formula; space group; functional; result; measured
Sc2Ti2O7; C2/m; DFT-r2SCAN; "clamped-ion dielectric permittivity ε(∞) 4.28; minimum optical vibrational frequency 103 1/cm; highest phonon frequency at Γ with the non-analytical term correction 998 1/cm; polar coupling factor 1/ε(∞) − 1/ε(0) 0.1675"; -
monoclinic Cd2MgTe3; Cc, no. 9; DFT-r2SCAN; clamped-ion dielectric permittivity ε(∞) 6.44; -
CsK2Sc(PO4)2; P-3m1; DFT-r2SCAN; "clamped-ion dielectric permittivity ε(∞) 2.85; lowest optical phonon frequency at Γ 51 1/cm; highest phonon frequency at Γ with the non-analytical term correction 1171 1/cm"; -
rhombohedral DySbTe3; R3m, no. 160; DFT-r2SCAN; clamped-ion dielectric permittivity ε(∞) 15.97; -
gurimite (barium orthovanadate); -; r2SCANh; "clamped-ion dielectric permittivity ε(∞) 3.55; lowest optical phonon frequency at Γ 43 1/cm; highest phonon frequency at Γ with the non-analytical term correction 953 1/cm"; -
wurtz-stannite CdGeLi2O4; -; DFT-r2SCAN; "clamped-ion dielectric permittivity ε(∞) 3.29; lowest optical phonon frequency at Γ 72 1/cm; highest phonon frequency at Γ with the non-analytical term correction 802 1/cm; mean polar phonon frequency 256 1/cm"; -
Dy2Pt2O7; Fd-3m; PBE0; "clamped-ion dielectric permittivity ε(∞) 5.63; lowest optical phonon frequency at Γ 75 1/cm; highest phonon frequency at Γ with the non-analytical term correction 732 1/cm"; -
Ca3In2Ge3O12; Ia-3d; r2SCANh; "clamped-ion dielectric permittivity ε(∞) 3.36; lowest optical phonon frequency at Γ 88 1/cm; highest phonon frequency at Γ with the non-analytical term correction 826 1/cm"; -
trigonal O6SbTiY; P312, no. 149; r2SCANh; "clamped-ion dielectric permittivity ε(∞) 4.07; lowest optical phonon frequency at Γ 116 1/cm; highest phonon frequency at Γ with the non-analytical term correction 750 1/cm"; -
monoclinic In3MoO7; P21, no. 4; HSE06, on the structure from r2SCAN+U; clamped-ion dielectric permittivity ε(∞) 5.05; -
tetragonal CsFI2; P4/mmm, no. 123; DFT-r2SCAN; clamped-ion dielectric permittivity ε(∞) 3.77; -
orthorhombic O4TiV; Cmmm, no. 65; HSE06, on the structure from r2SCAN+U; clamped-ion dielectric permittivity ε(∞) 6.79; -
CaCoGe2O6; C2/c; HSE06, on the structure from r2SCAN+U; clamped-ion dielectric permittivity ε(∞) 3.37; -
rhombohedral Mg2MnO6W; R3, no. 146; HSE06, on the structure from r2SCAN+U; clamped-ion dielectric permittivity ε(∞) 4.25; -
Ca2TaMoO6; P21/m; HSE06, on the structure from r2SCAN+U; clamped-ion dielectric permittivity ε(∞) 5.00; -
tetragonal GeSe4Zn2; I-4, no. 82; DFT-r2SCAN; "clamped-ion dielectric permittivity ε(∞) 7.19; lowest optical phonon frequency at Γ 77 1/cm; highest phonon frequency at Γ with the non-analytical term correction 299 1/cm; mean polar phonon frequency 161 1/cm"; -
monoclinic KS2Sb; P21/c, no. 14; DFT-r2SCAN; clamped-ion dielectric permittivity ε(∞) 5.47; -
SrGa2Sb2O7; R32; DFT-HSE06; "clamped-ion dielectric permittivity ε(∞) 3.25; lowest optical phonon frequency at Γ 41 1/cm; highest phonon frequency at Γ with the non-analytical term correction 916 1/cm"; -
orthorhombic Br4KTl; Pnna, no. 52; r2SCANh; "clamped-ion dielectric permittivity ε(∞) 3.18; lowest optical phonon frequency at Γ 17 1/cm; highest phonon frequency at Γ with the non-analytical term correction 212 1/cm"; -
Ba3Ge2As4; P21/c; DFT-r2SCAN; clamped-ion dielectric permittivity ε(∞) 10.23; -
chalcopyrite silver gallium ditelluride; -; DFT-r2SCAN; clamped-ion dielectric permittivity ε(∞) 9.92; electronic permittivity = 11 (along c, 300 K)
delafossite copper(I) ferrite; -; PBEsol+U, on the structure from r2SCAN+U; clamped-ion dielectric permittivity ε(∞) 10.00; -
MgZn2N2; P-3m1; DFT-r2SCAN; "clamped-ion dielectric permittivity ε(∞) 7.22; lowest optical phonon frequency at Γ 146 1/cm; highest phonon frequency at Γ with the non-analytical term correction 611 1/cm; mean polar phonon frequency 190 1/cm"; -
alpha′H-C2S; -; r2SCAN0; "clamped-ion dielectric permittivity ε(∞) 2.82; lowest optical phonon frequency at Γ -106 1/cm; highest phonon frequency at Γ with the non-analytical term correction 1082 1/cm"; -